Compound; Space group; Functional; Minimum Ir–Si interatomic distance [angstrom]; Minimum Ir–Zn interatomic distance [angstrom]
Ir2ZnSi; Cmcm, orthorhombic; r2SCAN; 2.39; 2.70